Compound & Symmetry & Case & Functional & Remark & Result \\
\hline
Pd2Ca4N & I4/mmm, no. 139 & point defect V_N^×, pure-element reservoirs, 35-atom supercell & DFT (PBEsol) & - & energy of formation 1.50 eV \\
AlNb2C MAX phase & P63/mmc, no. 194 & point defect Cr_Al, 1 out of 8 & r2SCAN meta-GGA & doubtful & substitutional energy 1.76 eV \\
Nb2Y2C3 & C2/m, no. 12 & (110) surface plane, 9.7 Å thick film & r2SCAN+D3(BJ) & - & surface energy per unit area 2.37 J/m^2 \\
Cu8AuAgCa4As6 & I-42m, no. 121 & - & DFT (PBEsol) & - & formation energy -0.47 eV atom⁻¹ \\
LuLa7Si8O28 & P1, no. 1 & - & DFT (PBEsol) & - & low-frequency dielectric constant 12.6 \\
Al2GaPSb2 & Imm2, no. 44 & - & r2SCAN meta-GGA & - & atomic volume 26.0 Å3/atom \\
RbPdF6 & - & (11-20) film, about 8 Å thick (on the ordered crystal's own axes), with Cl for the outermost F & r2SCAN meta-GGA & doubtful: the average over energy may be far from the value at the Fermi level itself, and can even change the other way & density of states within about 0.2 eV of the Fermi energy 0.699 states/eV per atom \\
Mg4Bi3 & I-43d & neutral Mg vacancy, 28-atom cell & r2SCAN meta-GGA & - & density of states within about 0.4 eV of the Fermi energy 0.541 states/eV per atom \\
B2 CuGd & - & (110) surface plane, 12.2 Å thick film & r2SCAN meta-GGA & - & work function 3.15 eV \\
Al4Ca3SrO10 & P1, no. 1 & - & rigid-ion Morse (force field) & - & atomic volume 11.6 Å3/atom \\
Ti2AlSn & P4/mmm & neutral Xe interstitial, 32-atom cell, from the pure elements & PET-OMAD-S (machine-learned potential) & - & energy of formation 8.29 eV \\
GaPd14Mn & P4/mmm, no. 123 & point defect Zn_Pd (site 2 of 5), 1 out of 28 & DFT (PBEsol) & - & density of states within about 0.4 eV of the Fermi energy 1.090 states/eV per atom; spin polarization near the Fermi level 0.27 %; max. atomic spin moment ms 3.937 Bohr magnetons \\